{"formula": "first intermediate of Hf-O bond rupture in Hf(OH)F₂-OHf(OH)₃ (cluster representation of HfO₂) by HF and H₃O⁺ in water", "case": "3 further explicit waters, etchant at 1 mol/L, its parts already together, a path on which the metal first binds the new group; at this point: with the bond whole and a new group other than water on the metal", "xc": "ωB97M-V/SMD//B3LYP-D4", "WBI of the Hf–O bond to the leaving group": 0.92, "charge of the central Hf in Knizia's intrinsic atomic orbital scheme [e]": 1.82, "intrinsic atomic orbital (IAO) charge of the departing oxygen [e]": -0.81}
{"formula": "second transition state for Hf–O bond cleavage in Hf(OH)₂F-OHf(OH)₃ (HfO₂ cluster model) by H₃PO₄ in aqueous solution", "case": "3 further explicit waters, etchant at 1 mol/L, a path on which the metal first binds the new group; at this point: H transfer", "xc": "ωB97M-V/SMD//B3LYP-D4", "WBI of the Hf–O bond to the leaving group": 0.55, "intrinsic atomic orbital (IAO) charge of the departing oxygen [e]": -0.83}